Formula	Symmetry	Case	Functional	Substitution energy [eV]
Ir₂Si	Pnma	Sb_Si, on 1 of 8 sublattice sites	PBEsol	2.7
ordered Cd₀.₁₂₅Zn₀.₈₇₅S₀.₇₅Se₀.₂₅	P1	Te_Se (next to 4 Zn), on 1 of 4 sublattice sites	MACE-MPA-0 (machine-learned potential)	0.8